First-principles data

rev-vdW-DF2 on r2SCAN+rVV10 geometries predicts that the reaction S-S + NH3 → S-NH2 + H-S of one molecule with one S-S bond in vitreous GeS₂ (at one 2.06 Å bond picked as typical, with the attacked S bonded to 1 S and 1 Ge, and the leaving S to 1 S and 1 Ge at an angle of 94° to the bond) (remark: barely checked against measurements; a learned potential made the glass; probably about 0.2 eV too low, to judge by coupled cluster on molecules; the highest of 2 saddles; includes a lasting rearrangement of the glass) has a transition-state energy (relative to the free gas and the empty glass) of 1.75 eV. rev-vdW-DF2 on r2SCAN+rVV10 geometries gives the reaction Ge-Se + HCl → Ge-Cl + H-Se of one molecule with one Ge-Se bond in vitreous GeSe₂ (at one 2.5 Å bond picked for a low transition state, with the attacked Ge bonded to 3 Se, and the leaving Se to 2 Ge at an angle of 93° to the bond) (remark: barely checked against measurements; a learned potential made the glass; probably about 0.2 eV too low, to judge by coupled cluster on molecules) a transition-state energy (relative to the free gas and the empty glass) of 0.14 eV and an activation barrier (from the molecule's lowest state beside the bond) of 0.57 eV. rev-vdW-DF2 on r2SCAN+rVV10 geometries predicts that the reaction Si-N + H2 → Si-H + H-N of one molecule with one Si-N bond in amorphous Hf2Si2O5N2 (at one 1.78 Å bond picked for a low product, with the attacked Si bonded to 3 O and 1 N, and the leaving N to 3 Si at angles of 116° and 120° to the bond) (remark: barely checked against measurements; a learned potential made the glass; probably about 0.2 eV too low, to judge by coupled cluster on molecules; the search is unsure in glasses with a metal) has a transition-state energy (relative to the free gas and the empty glass) of 1.52 eV and an activation barrier (from the molecule's lowest state beside the bond) of 1.09 eV. rev-vdW-DF2 on r2SCAN+rVV10 geometries gives the reaction Al-O + NH3 → Al-NH2 + H-O of one molecule with one Al-O bond in amorphous Al3O3N (at one 1.86 Å bond picked as typical, with the attacked Al bonded to 5 O and 1 N, and the leaving O to 3 Al at angles of 129° and 140° to the bond) (remark: barely checked against measurements; a learned potential made the glass; other bonds change too; probably about 0.2 eV too low, to judge by coupled cluster on molecules; the search is unsure in glasses with a metal; includes a lasting rearrangement of the glass) a transition-state energy (relative to the free gas and the empty glass) of 3.66 eV. r2SCAN+rVV10 predicts that the reaction Te-O + H2O → Te-OH + H-O of one molecule with one Te-O bond in vitreous TeO₂ (mean over 3 typical bonds) (remark: barely checked against measurements; a learned potential made the glass; probably about 0.2 eV too low, to judge by coupled cluster on molecules; many such bonds gave no path; at some sites the attacked bond doesn't fully break) has a transition-state energy (relative to the free gas and the empty glass) of 1.06 eV and an activation barrier (from the molecule's lowest state beside the bond) of 1.26 eV. r2SCAN+rVV10 predicts that the reaction Si-C + HBr → Si-Br + H-C of one molecule with one Si-C bond in Si₄₂C₁₀O₆₄ model of amorphous silicon oxycarbide containing 9 at.% carbon and no hydrogen (mean over 2 typical bonds) (remark: barely checked against measurements; the glass is a bond-switching model; probably about 0.2 eV too low, to judge by coupled cluster on molecules; the molecule may have easier ways to react; the search may have missed a lower form; at some sites a higher saddle may lie on the way) has a transition-state energy (relative to the free gas and the empty glass) of 2.74 eV and an activation barrier (from the molecule's lowest state beside the bond) of 3.17 eV. PBE0-D3(BJ) on r2SCAN+rVV10 geometries predicts that the reaction Si-O + HCl → Si-Cl + H-O of one molecule with one Si-O bond in amorphous Al2SiO5 (mean over 2 typical bonds) (remark: barely checked against measurements; a learned potential made the glass; probably about 0.2 eV too low, to judge by coupled cluster on molecules; the search is unsure in glasses with a metal; many such bonds gave no path; the molecule may have easier ways to react; at some sites it includes a lasting rearrangement of the glass) has a transition-state energy (relative to the free gas and the empty glass) of 2.09 eV. rev-vdW-DF2 on r2SCAN+rVV10 geometries gives the reaction La-O + H2 → La-H + H-O of one molecule with one La-O bond in vitreous La₂Si₂O₇ (at one 2.64 Å bond picked as typical, with the attacked La bonded to 8 O, and the leaving O to 1 Si and 3 La at angles of 94°, 98° and 113° to the bond) (remark: barely checked against measurements; a learned potential made the glass; other bonds change too; probably about 0.2 eV too low, to judge by coupled cluster on molecules; the search is unsure in glasses with a metal; the attacked bond doesn't fully break) a transition-state energy (relative to the free gas and the empty glass) of 2.13 eV and an activation barrier (from the molecule's lowest state beside the bond) of 2.03 eV. PBE0-D3(BJ) on r2SCAN+rVV10 geometries gives the reaction As-As + HCl → As-Cl + H-As of one molecule with one As-As bond in vitreous As₂Se₃ (at one 2.53 Å bond picked for a low product, with the attacked As bonded to 2 Se and 1 As, and the leaving As to 1 Se and 2 As at angles of 85° and 95° to the bond) (remark: barely checked against measurements; a learned potential made the glass; probably about 0.2 eV too low, to judge by coupled cluster on molecules) a transition-state energy (relative to the free gas and the empty glass) of 1.46 eV and an activation barrier (from the molecule's lowest state beside the bond) of 1.53 eV. rev-vdW-DF2 on r2SCAN+rVV10 geometries predicts that the reaction Ti-O + NH3 → Ti-NH2 + H-O of one molecule with one Ti-O bond in amorphous TiSi2O6 (mean over 3 typical bonds) (remark: barely checked against measurements; a learned potential made the glass; probably about 0.2 eV too low, to judge by coupled cluster on molecules; the search is unsure in glasses with a metal; at some sites the attacked bond doesn't fully break; at some sites a higher saddle may lie on the way) has a transition-state energy (relative to the free gas and the empty glass) of 1.16 eV. r2SCAN on r2SCAN+rVV10 geometries predicts that the reaction Hf-O + H2 → Hf-H + H-O of one molecule with one Hf-O bond in vitreous La₂Hf₂O₇ (at one 2.15 Å bond picked for a low transition state and for a low product, with the attacked Hf bonded to 6 O, and the leaving O to 2 Hf and 2 La at angles of 90°, 123° and 126° to the bond) (remark: barely checked against measurements; a learned potential made the glass; other bonds change too; probably about 0.2 eV too low, to judge by coupled cluster on molecules; the search is unsure in glasses with a metal; the energy may include a settling of the glass) has a transition-state energy (relative to the free gas and the empty glass) of 0.66 eV. r2SCAN on r2SCAN+rVV10 geometries gives the reaction Si-O + H2 → Si-H + H-O of one molecule with one Si-O bond in low-density SiO₂ glass (at one 1.62 Å bond picked for a low transition state, with the attacked Si bonded to 4 O, and the leaving O to 2 Si at an angle of 129° to the bond) (remark: barely checked against measurements; the glass is a bond-switching model; probably about 0.2 eV too low, to judge by coupled cluster on molecules) a transition-state energy (relative to the free gas and the empty glass) of 2.14 eV and an activation barrier (from the molecule's lowest state beside the bond) of 2.17 eV. r2SCAN+rVV10 predicts that the reaction Ge-Se + H2 → Ge-H + H-Se of one molecule with one Ge-Se bond in vitreous GeSe (at one 2.4 Å bond picked as typical, with the attacked Ge bonded to 2 Se and 2 Ge, and the leaving Se to 2 Ge at an angle of 96° to the bond) (remark: barely checked against measurements; a learned potential made the glass; probably about 0.2 eV too low, to judge by coupled cluster on molecules) has a transition-state energy (relative to the free gas and the empty glass) of 2.11 eV and an activation barrier (from the molecule's lowest state beside the bond) of 2.04 eV. PBE0-D3(BJ) on r2SCAN+rVV10 geometries predicts that the reaction Si-CH3 + HBr → Si-Br + CH4 of one molecule with one Si-CH3 bond in Si₃₀C₁₀O₅₅H₃₀ model of organosilicate glass (SiCOH) with a methyl-to-silicon ratio of 1:3 (lowest found in a search over such bonds) (remark: barely checked against measurements; the glass is a bond-switching model; probably about 0.2 eV too low, to judge by coupled cluster on molecules) has a transition-state energy (relative to the free gas and the empty glass) of 1.37 eV. rev-vdW-DF2 on r2SCAN+rVV10 geometries gives the reaction Si-O + H2 → Si-H + H-O of one molecule with one Si-O bond in amorphous SiOₓ with x = 1.5 (modelled as Si44O66) (at one 1.6 Å bond picked as typical, with the attacked Si bonded to 4 O, and the leaving O to 2 Si at an angle of 156° to the bond) (remark: barely checked against measurements; the glass is a bond-switching model; probably about 0.2 eV too low, to judge by coupled cluster on molecules; the attacked bond doesn't fully break; a higher saddle may lie on the way) a transition-state energy (relative to the free gas and the empty glass) of 2.45 eV and an activation barrier (from the molecule's lowest state beside the bond) of 2.19 eV. r2SCAN on r2SCAN+rVV10 geometries gives the reaction Si-O + H2S → Si-SH + H-O of one molecule with one Si-O bond in fluorinated silicate glass (SiOF) containing 7 at.% F (Si₃₆F₈O₆₈ cell) (at one 1.63 Å bond picked for a low product, with the attacked Si bonded to 4 O, and the leaving O to 2 Si at an angle of 128° to the bond) (remark: barely checked against measurements; the glass is a bond-switching model; probably about 0.2 eV too low, to judge by coupled cluster on molecules) a transition-state energy (relative to the free gas and the empty glass) of 3.17 eV and an activation barrier (from the molecule's lowest state beside the bond) of 2.82 eV.